When ScTe3 [Cmcm] is calculated with r²SCAN+D3(BJ), the formation energy is -0.83 eV per atom.
When ordered Sn1.5Ge0.5SiN4 [R3m] is calculated with r2SCAN meta-GGA, the lattice constant a is 5.997 Å and the lattice constant c is 14.73 Å.
When the (100) surface of MgY4In3 [I4/mmm] (13.1 Å film) is calculated with N12, the density of states within about 0.2 eV of the Fermi level is 0.916 states/eV per atom.
We ran optPBE-vdW on a neutral magnesium antisite on the indium site (Mg_In) (4-fold site) in MgSnIn4Se8 [R3m] (28-atom simulation cell, with respect to the elemental phases) (remark: doubtful: it includes the strain energy of another functional's geometry) and found that its formation energy is -1.78 eV.
When the (110) facet of PuRu [Pm-3m] (7.0 Å slab) is calculated with DFT-LDA (remark: doubtful), the magnetic moment is 2.15 μB per atom.
We ran DFT (PBEsol) on the (001) surface of VMo2 [I4/mmm] (18.4 Å film) and found that its calculated band gap is 0.00 eV.
We ran r2SCAN meta-GGA on HfZrV2C3N [P2/m] and found that its formation energy is -1.00 eV per atom.
When the (100) facet of ordered Cd0.4Hg0.6Te [Imm2] (4.6 Å slab) is calculated with DFT (PBEsol), the electron affinity is 3.59 eV.